At the OFR2 level, the neutral silver vacancy in Mg-Ag-Ga compound Mg6Ag2Ga [P-3m1, #164] (36-atom supercell, elemental reference states) (remark: doubtful: it includes the strain energy of another functional's geometry) shows a formation energy E_f of 0.9 eV. At the DFT (r2SCAN) level, antiperovskite Sr3SnO [Pm-3m, #221] shows a shear modulus (VRH average) of 39.89 GPa, a VRH-averaged elastic modulus E of 94.04 GPa, a stiffness matrix element C11 of 97.99 GPa, a stiffness matrix element C12 of 24.23 GPa, a stiffness matrix element C44 of 42.03 GPa and a Poisson's ratio (Voigt–Reuss–Hill average) of 0.179. According to r2SCAN+rVV10, Co substituting for In in CuAu-ordered CuInS2 [P-4m2] (1 in 8) has a substitutional energy of 0.9 eV. At the LAK level, Hf substituting for W in WAl5 [P6322] (1 in 6) shows a mean density of states in a window of roughly ±0.4 eV centred on EF of 0.218 states/eV per atom. At the DFT (LDA) level, phosphorus substituting for arsenic (site 2 of 2) in La6GeAs3S2 [P-1, #2] (site fraction 1/9) (remark: doubtful: it includes the strain energy of another functional's geometry) shows a substitutional energy of 0.0 eV. According to DFT (r2SCAN), the yttrium zirconium nitride Y5Zr3N8 [R-3m, #166] has a mean density of states in a window of roughly ±0.4 eV centred on EF of 0.206 states/eV per atom. According to DFT-PBEsol, the (110) face of W-Pt-Cu compound WPt3Cu2 [P4/mmm, #123] (t_film = 3.9 Å) has a workfunction of 5.2 eV. At the DFT (r2SCAN) level, a neutral H vacancy in Cs2PdH2 [I4/mmm] (25-atom cell) shows a calculated widest DOS gap near the Fermi level EF of 0.835 eV and a calculated energy gap between occupied and unoccupied states of 0.835 eV. According to DFT-PBEsol, the silver copper oxide Ag2Cu2O3 [Fddd, #70] has a unit-cell edge length a of 8.308 Å, a unit-cell edge length b of 8.310 Å and a unit-cell parameter c of 10.55 Å. According to GAM, neutral antisite germanium on the phosphorus sublattice in Fr2GeP2 [Ibam, #72] (30-atom supercell) has a calculated widest DOS gap near the Fermi level EF of 0.485 eV and a calculated energy gap between occupied and unoccupied states of 0.485 eV. At the DFT (r2SCAN) level, the (10-10) surface of NbW2 [P-3m1] (11.7 Å film) shows a mean density of states in a window of roughly ±0.2 eV centred on EF of 0.591 states/eV per atom. At the hybrid DFT (HSE06) level, the hafnium nickel boride HfNi2B2 [I4/mmm, #139] shows a mean density of states in a window of roughly ±0.2 eV centred on EF of 0.355 states/eV per atom. According to DFT (r2SCAN), Sr2CdPAs [Cmc2_1, #36] has a mass density of 4.643 g/cm3, a mean nearest-neighbour (NN) spacing of 2.830 Å, a unit-cell edge length a of 4.394 Å, a unit-cell edge length b of 16.67 Å, a unit-cell parameter c of 7.686 Å and an average distance d_avg from Cd to the 3 nearest atoms of 2.697 Å. According to HSEsol, the (110) surface of Ga2Al3O8 [C2/m] (14.5 Å film) has a mean density of states in a window of roughly ±0.2 eV centred on EF of 0.342 states/eV per atom. At the DFT (LDA) level, the (11-20) face of calcium magnesium copper phosphide CaMgCu2P2 [P-3m1, #164] (t_film = 5.9 Å) shows a workfunction of 4.3 eV. According to DFT-PBEsol, CaMgTaN3 [P21/m] has an electron effective mass of 0.52 m_e. At the MACE-MPA-0 (machine-learned potential) level, ordered Ga0.75Al0.25BN2 [P3m1, #156] shows an E_f of -0.6 eV/atom. At the DFT (r2SCAN) level, the Zr-Co-Ga compound Zr2CoGa [P2_1/m, #11] shows a minimum nearest-neighbour distance of 2.560 Å. At the DFT-PBEsol level, manganese substituting for molybdenum in D019 MoIr3 (site fraction 1/6) shows a substitutional energy of 0.7 eV. According to MS0, Sc substituting for Ti in TiRh3 [Pm-3m] (1 in 8) has a mean density of states in a window of roughly ±0.4 eV centred on EF of 0.796 states/eV per atom. At the HSEsol+SOC level, a slab model of the (100) surface of W-Mo compound W5Mo4 (thickness ≈ 9 Å, Ru substituted for the outermost W) shows a calculated electronic band gap of 0.0 eV. At the DFT (r2SCAN) level, selenium substituting for tellurium (4-fold site) in platinum silver telluride Pt4AgTe8 [I-4m2, #119] (site fraction 1/16) shows a mean density of states in a window of roughly ±0.4 eV centred on EF of 0.390 states/eV per atom. At the vdW-DF level, the (010) face of Ru-Pt compound Ru5Pt2 [Immm, #71] (t_film = 3.8 Å) shows a workfunction of 4.8 eV. According to vdW-DF2, the (10-10) face of GaSiO3 [P-31m, #162] (t_film = 8.1 Å) (remark: doubtful: it includes the strain energy of another functional's geometry) has a surface energy σ of 1.1 J m-2. According to DFT (r2SCAN), the Ta-Mo-Co-Al compound TaMoCo5Al [Amm2, #38] has a unit-cell edge length a of 4.133 Å, a unit-cell edge length b of 5.289 Å, a unit-cell parameter c of 8.734 Å, a mass density of 10.41 g/cm3, a mean nearest-neighbour (NN) spacing of 2.455 Å and an average distance d_avg from Ta to the 12 nearest atoms of 2.585 Å. According to DFT (LDA), the (11-20) face of lanthanum copper sulfide LaCuS2 [P3m1, #156] (t_film = 8.1 Å) has a calculated smallest direct gap of 1.786 eV. At the DFT (r2SCAN) level, the Mo-Zn compound MoZn3 [Pm-3m, #221] shows a volume per atom of 14 Å^3/atom. At the hybrid DFT (HSE06) level, a neutral hydrogen interstitial defect in Mg-Hf-Ni compound MgHfNi4 [F-43m, #216] (24-atom supercell) shows a mean density of states in a window of roughly ±0.4 eV centred on EF of 0.459 states/eV per atom. According to SevenNet-l3i5 (machine-learned potential), the (0001) surface of ScAl2Si2 [P-3m1] (6.2 Å film) has a surface energy σ of 0.9 J m-2. According to DFT (r2SCAN), the neutral platinum vacancy (5-fold site) in calcium zirconium platinum germanide Ca2ZrPt3Ge4 [P-4m2, #115] (30-atom supercell) has a mean radial displacement of the defect's first coordination shell (positive outward) of -0.148 Å and a maximum atomic displacement in the host lattice of 0.209 Å. According to DFT (r2SCAN), HgBa2CuO4 [P4/mmm] has a mean density of states in a window of roughly ±0.4 eV centred on EF of 0.099 states/eV per atom. At the r2SCAN+rVV10 level, the (11-20) surface of Ni3AuInBi [P3m1] (6.6 Å film) shows a surface energy σ of 1.1 J m-2.